*SiHCl → *SiH + *Cl over Rh(100) / optB88-vdW//rev-vdW-DF2 (remark: the same calculation in rev-vdW-DF2 missed its lab check; the saddle is mainly another motion than the bond's breaking) / activation barrier from the adsorbed reactant 0.03 eV
splitting of chemisorbed HF into fluorine and hydrogen adatoms on Ru(0001) pre-covered by fluorine at 11.8 atoms/nm², in-plane cell area 1.02 nm² / rev-vdW-DF2 (remark: this method missed its lab check on clean surfaces' barriers; an adsorbed state may be short-lived) / activation barrier from the adsorbed reactant 1.72 eV
reaction Ir(acac)(CO)2* → Ir(acac)(CO)* + CO* on Ir(211) precovered with 1.6 acac per nm², 1.82 nm² cell, acac: acetylacetonate / optB88-vdW//rev-vdW-DF2 (remark: the same calculation in rev-vdW-DF2 missed its lab check on clean surfaces' barriers; the layer rearranges into a higher form than its reference, and a lower one may exist; the layer has a lower arrangement that the search missed; the search may have missed a lower arrangement of the layer; the top lies below the separated reactants or products) / activation barrier from the adsorbed reactant -0.01 eV
reaction Ni(dmap)* → Ni* + dmap* on Ni/Si-terminated NiSi(010) (axes b < a < c), dmap: 1-dimethylamino-2-propoxide / optB88-vdW//rev-vdW-DF2 (remark: the same calculation in rev-vdW-DF2 missed its lab check) / activation barrier from the adsorbed reactant 0.67 eV
surface reaction Al(dmap)(CH3)2* -> Al(CH3)2* + dmap* over the Al-terminated (100) surface of NiAl, dmap: 1-dimethylamino-2-propoxide / r2SCAN+rVV10//rev-vdW-DF2 (remark: the same calculation in rev-vdW-DF2 missed its lab check) / activation barrier from the adsorbed reactant 0.49 eV / energy of the transition state relative to the gas-phase reactant -1.96 eV
dissociation of adsorbed Mo(CH2CHCHCH2)3 into adsorbed Mo(CH2CHCHCH2)2(CH2CHCHCH) and H on H-precovered Mo(110) (11.4 H atoms per nm²), in-plane cell area 1.75 nm² / rev-vdW-DF2 (remark: this method missed its lab check on clean surfaces' barriers; the barrier may be far too high, as the path may not begin at the reactant's lowest pose) / activation barrier from the adsorbed reactant 1.07 eV / energy of the transition state relative to the gas-phase reactant -2.12 eV
reaction Mo(N(CH3)2)4* → Mo(CH3NCH2)(N(CH3)2)3* + H* on Mo/Si-terminated tetragonal MoSi2(110) / rev-vdW-DF2 (remark: this method missed its lab check) / activation barrier from the adsorbed reactant 0.60 eV / energy of the transition state relative to the gas-phase reactant -3.55 eV
PH2(ads) → PH(ads) + H(ads) on Al/Cu-terminated η2-CuAl(001) in the b < c < a axis setting / optB88-vdW//rev-vdW-DF2 (remark: the same calculation in rev-vdW-DF2 missed its lab check) / activation barrier from the adsorbed reactant 0.93 eV
reaction Me-amd* → CH3CNCH3* + CH3N* on Co/Si-terminated CoSi2(110), Me-amd: N,N'-dimethylacetamidinate / rev-vdW-DF2 (remark: this method missed its lab check) / activation barrier from the adsorbed reactant 0.71 eV
reaction Al(dmap)(CH3)* → Al(dmap)* + CH3* on Al/Cu-terminated θ-CuAl2(101), dmap: 1-dimethylamino-2-propoxide / r2SCAN+rVV10//rev-vdW-DF2 (remark: the same calculation in rev-vdW-DF2 missed its lab check) / activation barrier from the adsorbed reactant 1.08 eV
*AlCl2 → *AlCl + *Cl on the Al/Ru-terminated RuAl(110) facet / rev-vdW-DF2 (remark: this method missed its lab check) / activation barrier from the adsorbed reactant 0.11 eV
elementary reaction cyclo[CH(CH3)CH2CH2CH2CH2]_ads → cyclo[C(CH3)CH2CH2CH2CH2]_ads + H_ads over Al-terminated D023-type ZrAl3(110) / rev-vdW-DF2 (remark: this method missed its lab check) / activation barrier from the adsorbed reactant 1.39 eV / energy of the transition state relative to the gas-phase reactant 0.90 eV
*AlH2 → *AlH + *H on Ni2Al3(10-11) (Al-terminated) / rev-vdW-DF2 (remark: this method missed its lab check) / activation barrier from the adsorbed reactant 0.25 eV
reaction Hf(HCl)(NH2)Cp2Cl* → Hf(NH2)Cp2Cl* + HCl* on Hf/N-terminated HfN(100) / RPBE//rev-vdW-DF2 (remark: an adsorbate's ring lies on the surface, and has nearly left its metal; only an estimate, as no saddle converged; a reactant or product has no intact minimum; further bonds break past the saddle; the top lies below the separated reactants or products) / activation barrier from the adsorbed reactant -0.13 eV